DFT results

the Al$_2$RhNi (110) surface (space group P4/mmm, no. 123) (no spin) was studied in r2SCAN+rVV10, where its WF equals 4.9 eV.
the hR24-WB$_3$ (10$\bar{1}$4) surface was studied in r²SCAN, where its WF equals 4.9 eV.
Within r²SCAN, the InNi$_3$Mn$_2$ (10$\bar{1}$4) surface (space group P$\bar{3}$m1, no. 164) is found to have a WF of 4.5 eV.
Within r²SCAN, the GaCo$_4$Fe$_7$ (12$\bar{1}$) surface (space group P$\bar{1}$, no. 2) is found to have a WF of 4.8 eV.
Within r²SCAN, the CuRh$_3$ (213) surface (space group I4/mmm, no. 139) is found to have a WF of 4.9 eV.
The (0001) surface of Pb2BiTe4 (space group R-3m) was studied in r2SCAN+rVV10, where its WF equals 5.6 eV.
Within r²SCAN, the (20-21) surface of YOs3Be2Al6 (space group P6/mmm) is found to have a WF of 4.3 eV.
the Bi$_4$Pb$_3$Pd$_3$ (41$\bar{5}$0) surface (space group R$\bar{3}$, no. 148) was studied in r2SCAN+rVV10, where its WF equals 4.2 eV.
Within r²SCAN, the Fe$_3$Sc$_2$Si$_5$ (201) surface (space group P4/mnc, no. 128) is found to have a WF of 4.2 eV.
the Cd$_4$Ir (100) surface (space group Im$\bar{3}$m, no. 229) was studied in r²SCAN, where its WF equals 3.8 eV.
Within r²SCAN, the (100) surface of Co2PtGe4As2 (space group P21/c) is found to have a WF of 4.5 eV.
Within r²SCAN, the NiLaSi$_2$ (111) surface (space group Cmcm, no. 63) (no spin) is found to have a WF of 3.8 eV.
the Pt$_7$Ni$_2$ (0001) surface (space group P$\bar{3}$1m, no. 162) was studied in RPBE, where its WF equals 5.3 eV.
Within r²SCAN, the AlMnZr (110) surface (space group Cmcm, no. 63) is found to have a WF of 3.8 eV.